DFT results

At the HSE06 level, Si35C37 in P-42m shows a magnetic moment of 0.00 μB/atom.

According to r2SCANh, Li12Zr4Nb4Te7SeO48 in P1 has a magnetic moment of 0.00 μB/atom.

According to r2SCAN, Sn9Bi6OSe2 in Cm has a magnetic moment of 0.00 μB/atom.

At the r2SCAN level, AgTaO₃ in Pnma shows a magnetic moment of 0.00 μB/atom.

At the r2SCAN+rVV10 level, Sm₂SiO₄(SeO₄) in P1̄ (remark: 4f moments left out) shows a magnetic moment of 0.00 μB/atom.

According to r2SCAN, Cu₂Ni₂Mo₃O₁₂ in Pnma has a magnetic moment of 0.00 μB/atom.

According to r2SCAN, Ti7MoN8 in Cmmm has a magnetic moment of 0.00 μB/atom.

According to PBEsol, Mg₃Sb₂ in P31m has a magnetic moment of 0.00 μB/atom.

At the r2SCAN level, Hf₃HgB₄Bi in P3m1 shows a magnetic moment of 0.00 μB/atom.

At the r2SCAN level, Mo₃In in Pm3̄n shows a magnetic moment of 0.00 μB/atom.

At the r2SCAN level, Ca₃IrIn₅ in P6̄2m shows a magnetic moment of 0.00 μB/atom.

At the r2SCAN level, wurtzite ZnO shows a magnetic moment of 0.00 μB/atom. When ZnO (P63mc) is measured, the saturation moment per atom is 0.0045 μB (298 K, defect-induced magnetism, 480 nm thick film, maximum versus thickness; bulk is diamagnetic, SQUID magnetometry).

At the r2SCAN level, SrLaAlGeO6 in R3 shows a magnetic moment of 0.00 μB/atom.

At the r2SCAN level, CdSnSe₂ in Cmc2₁ shows a magnetic moment of 0.00 μB/atom.

According to r2SCAN+rVV10, RbY10O10 in I4/mmm has a magnetic moment of 0.00 μB/atom.

According to r2SCAN, PtIn in P6₃/mmc has a magnetic moment of 0.00 μB/atom.

At the r2SCAN level, Mn₃Ni₅ in Cmmm shows a magnetic moment of 0.74 μB/atom.

According to r2SCANh, Ca₁₆HgTi₁₅O₄₈ in P1̄ has a magnetic moment of 0.00 μB/atom.

According to HSE06, ZnSiP₂ in Pna2₁ has a magnetic moment of 0.00 μB/atom.

At the r2SCAN+rVV10 level, CsBi₆NiGe₄Te₁₈ in P3̄m1 shows a magnetic moment of 0.00 μB/atom.

At the r2SCAN+U level, BaFeO₄ in Pnma shows a magnetic moment of 0.00 μB/atom.

According to r2SCAN, Sc2Zr7N10 in Cmcm has a magnetic moment of 0.00 μB/atom.

At the r2SCAN level, V₅O₉ in C2/m shows a magnetic moment of 0.50 μB/atom.

At the r2SCANh level, Lu₁₅UW₇SbO₄₈ in P1 shows a magnetic moment of 0.00 μB/atom.

At the r2SCAN level, GeSi7 in R3m shows a magnetic moment of 0.00 μB/atom.

At the r2SCAN level, Hf₅Ru₈Pt₁₅B₄ in P6̄m2 (remark: the magnetic order is undecided) shows a magnetic moment of 0.00 μB/atom.

According to r2SCAN, Mn2B in P4/nmm has a magnetic moment of 0.00 μB/atom.

According to r2SCAN, CaZnAsF in P4/nmm has a magnetic moment of 0.00 μB/atom.

At the r2SCAN+rVV10 level, Cu₂CdSnTe₃Se in Cm shows a magnetic moment of 0.00 μB/atom.

At the PBEsol level, Co₃Ge₂ in Pnma shows a magnetic moment of 0.00 μB/atom.

According to r2SCAN+rVV10, Bi31TcAs16S31Cl in Pm has a magnetic moment of 0.00 μB/atom.

According to r2SCAN+rVV10, Pb₂Ta₂O₇ in C2 has a magnetic moment of 0.00 μB/atom.